First-principles data

YRu3B2 [P6/mmm], neutral B vacancy, 36-atom cell by r2SCAN meta-GGA => mean radial shift ⟨Δr⟩ of the defect's first neighbours (negative if inward) 0.032 angstrom, largest atomic shift in the host crystal 0.136 angstrom
GeSiO4 [P21/c], (010) surface, 6.6 Å film by DFT (PBE) => γ_surf 0.8 J/m^2
GaAlAsSb [P3m1] by DFT (PBEsol) => C33 128.4 GPa, C44 27.00 GPa
HfSiC2 [P63mc], under +0.8% of biaxial strain in the (0001) plane (on the ordered crystal's own axes) by r2SCAN meta-GGA => calculated widest DOS gap near the Fermi level EF 1.414 eV, calculated electronic gap between occupied and empty levels 1.414 eV
GaAlNAs [P3m1], (11-20) surface, 5.3 Å film by DFT (PBEsol) => calculated E_gap 0.8 eV
ordered Si0.5Ge0.5 [Cm] by DFT (PBEsol) => calculated widest DOS gap near the Fermi level EF 0.445 eV, calculated electronic gap between occupied and empty levels 0.445 eV [experimental value: Si0.5Ge0.5 (alloy, amorphous): optical gap 1.45 eV (film, hydrogenated a-Si,Ge:H, about 50 at.% Ge, glow discharge, Tauc plot)]
HfO2 [P42/nmc], Zr substituting for Hf, 1 in 8 by HSE06 hybrid DFT => calculated widest DOS gap near the Fermi level EF 6.182 eV, calculated electronic gap between occupied and empty levels 6.182 eV [experimental value: undoped HfO2 (phase not stated): band gap 5.8 eV (approximate)]
Sn3S4Se2 [Cm] by PBE+D3(BJ) (remark: doubtful) => conduction-band effective mass 0.33 m₀
half-Heusler LuNiSb [F-43m], (110) slab, 8.7 Å thick layer by optB88-vdW (remark: doubtful: it includes the strain energy of another functional's geometry) => γ_surf 1.4 J/m^2
Hf2CuZnSi4 [P-4m2], substitutional Al impurity at the Zn site (AlZn), 1 of 4 replaced by MACE-MPA-0 (machine-learned potential) => substitutional energy -0.2 eV
PbSi2Ge3 [Imm2], (010) slab, 6.1 Å thick layer by DFT (PBE) => work function Φ 4.5 eV
ScGe2SbTe5 [P3m1], substitutional Mg impurity at the Sb site (MgSb), 1 of 4 replaced by rev-vdW-DF2 (remark: doubtful) => substitutional energy -1.2 eV